Computed values

| compound | space group | method | volume [Å3/atom] |
|---|---|---|---|
| YAu4Sn | P4/mmm | r²SCAN | 20.5 |